Simulation summary

Compound, Case, Functional, Remark, Thermochemical threshold energy at 0 K [eV]
gas-phase ion-pair formation e⁻ + Ir(EtCp)2 → Ir(EtCp)⁺ + EtCp⁻ + e⁻, -, PBE0-D3(BJ)//ωB97X-D3(BJ), not checked against measurements, 9.20
the gas-phase ion-pair formation e⁻ + SnMe2(vinyl) → SnMe(vinyl)⁺ + CH3⁻ + e⁻, -, B2GP-PLYP-D3(BJ)//ωB97X-D3(BJ), not checked against measurements, 9.23
gas-phase dissociative ionization e⁻ + AlMe2(OMe) → AlMe(OMe) + CH3⁺ + 2 e⁻, -, ωB97M-V//ωB97X-D3(BJ), not checked against measurements, 13.35
dissociative electron attachment to gas-phase PtBr(CO) yielding Br⁻ and Pt(CO), -, r²SCAN-D4//ωB97X-D3(BJ), "not checked against measurements; includes a large, rough spin-orbit shift", -0.64
gas-phase ion-pair formation e⁻ + GeEt → Ge⁻ + C2H5⁺ + e⁻, -, r²SCAN-D4//ωB97X-D3(BJ), not checked against measurements, 9.15
electron-impact fragmentation of V(CF₃)Cl₃ gas into a rearranged V(CF₃)Cl₂⁺ cation and the atomic anion Cl⁻, -, B2GP-PLYP-D3(BJ)//ωB97X-D3(BJ), not checked against measurements, 7.73
reaction SiHFCl(g) + e⁻ → SiFCl⁺(g) + H(g) + 2e⁻, -, ωB97M-V//ωB97X-D3(BJ), not checked against measurements, 11.83
gas-phase dissociative electron attachment e⁻ + IrCp(C4H6) → Ir(C4H6) + Cp⁻, ligand: butadiene, r²SCAN-D4//ωB97X-D3(BJ), not checked against measurements, 3.53
gas-phase ion-pair formation e⁻ + InH(NMe2) → InH⁺ + NMe2⁻ + e⁻, -, r²SCAN-D4//ωB97X-D3(BJ), not checked against measurements, 8.57
dissociative attachment of an electron to an isolated Zn(C3H5) molecule to give the allyl anion and atomic zinc, -, PBE0-D3(BJ)//ωB97X-D3(BJ), not checked against measurements, -0.30
electron-induced loss of a singly charged chlorine cation from gas-phase AlCl₃(AsH₃) leaving neutral AlCl₂(AsH₃) and 2 free electrons, -, B2GP-PLYP-D3(BJ)//ωB97X-D3(BJ), not checked against measurements, 18.03
gas-phase ion-pair formation e⁻ + Sn(OH)(OiPr) → Sn(OiPr)⁺ + OH⁻ + e⁻, -, r²SCAN-D4//ωB97X-D3(BJ), not checked against measurements, 8.76
dissociative electron attachment to gas-phase AlH(NH₃) yielding H⁻ and Al(NH₃), -, CCSD(T)//ωB97X-D3(BJ), not checked against measurements; a structure keeps a stray imaginary mode, 2.37
the gas-phase dissociative electron attachment e⁻ + SnCl4 → SnCl3⁻ + Cl, -, r²SCAN-D4//ωB97X-D3(BJ), not checked against measurements, -0.51
gas-phase dissociative electron attachment e⁻ + As(tBu) → As + tBu⁻, -, CCSD(T)//ωB97X-D3(BJ), not checked against measurements, 2.02
gas-phase DEA reaction SiHBrI₂ + e⁻ → SiBrI₂⁻ + H, -, B2GP-PLYP-D3(BJ)//ωB97X-D3(BJ), not checked against measurements, 0.34
the gas-phase dissociative ionization e⁻ + LaCl3 → LaCl2⁺ + Cl + 2 e⁻, -, PBE0-D3(BJ)//ωB97X-D3(BJ), not checked against measurements, 11.17
the gas-phase dissociative ionization e⁻ + Hf(NH2)2(NMe2)2 → Hf(NH2)(NMe2)2 + NH2⁺ + 2 e⁻, -, B2GP-PLYP-D3(BJ)//ωB97X-D3(BJ), not checked against measurements, 15.68
electron ionization of gaseous Mg(SiH₃)₂ with neutral loss of Mg(SiH₃) to leave SiH₃⁺ and 2 free electrons, -, CCSD(T)//ωB97X-D3(BJ), not checked against measurements, 10.64
gas-phase dissociative ionization e⁻ + AlHMe → AlH + CH3⁺ + 2 e⁻, -, r²SCAN-D4//ωB97X-D3(BJ), not checked against measurements, 12.25
gas-phase dissociative electron attachment e⁻ + Sn(CH2SiMe3)Cl3 → SnCl3 + CH2SiMe3⁻, -, PBE0-D3(BJ)//ωB97X-D3(BJ), not checked against measurements, 2.20
gas-phase dissociative ionization e⁻ + SiCl2(OSiMe3) → SiCl(OSiMe3) + Cl⁺ + 2 e⁻, -, ωB97M-V//ωB97X-D3(BJ), not checked against measurements, 15.64
the gas-phase dissociative ionization e⁻ + Nb(NH2)4 → Nb(NH2)3⁺ + NH2 + 2 e⁻, -, B2GP-PLYP-D3(BJ)//ωB97X-D3(BJ), not checked against measurements, 9.67
electron-impact ion-pair formation from gas-phase RuI₂(CO) giving RuI(CO)⁺ and I⁻, -, PBE0-D3(BJ)//ωB97X-D3(BJ), not checked against measurements, 7.65
gas-phase dissociative ionization e⁻ + Si(NMe2)3 → Si(NMe2)2 + NMe2⁺ + 2 e⁻, -, r²SCAN-D4//ωB97X-D3(BJ), "not checked against measurements; a ground state's spin is unsure; the ion is taken intact, though it has a lower isomer", 10.64
the gas-phase dissociative electron attachment e⁻ + AsH2(CF3) → AsH(CF3)⁻ + H, -, CCSD(T)//ωB97X-D3(BJ), not checked against measurements, 1.17
electron-impact ion-pair formation from gas-phase MnO(OH) giving Mn(OH)⁺ and O⁻, -, PBE0-D3(BJ)//ωB97X-D3(BJ), not checked against measurements, 10.19
electron ionization of gaseous FeBr(CO)₂ with neutral loss of FeBr(CO) to leave CO⁺ and 2 free electrons, -, CCSD(T)//ωB97X-D3(BJ), not checked against measurements; a ground state's spin is unsure, 14.72
gas-phase ion-pair formation e⁻ + ZrCl2(OtBu) → ZrCl(OtBu)⁺ + Cl⁻ + e⁻, -, B2GP-PLYP-D3(BJ)//ωB97X-D3(BJ), not checked against measurements, 8.12
SH⁻ + Sn(SH)₃ fragmentation channel in DEA to gaseous Sn(SH)₄, -, r²SCAN-D4//ωB97X-D3(BJ), not checked against measurements, 0.52
ion-pair production in the gas phase (e + W(CO)₅(OH₂) → H₂O⁺ + W(CO)₅⁻ + e), -, PBE0-D3(BJ)//ωB97X-D3(BJ), not checked against measurements, 11.04
the gas-phase dissociative ionization e⁻ + Y(MeCp)3 → Y(MeCp)2⁺ + MeCp + 2 e⁻, -, PBE0-D3(BJ)//ωB97X-D3(BJ), not checked against measurements, 8.45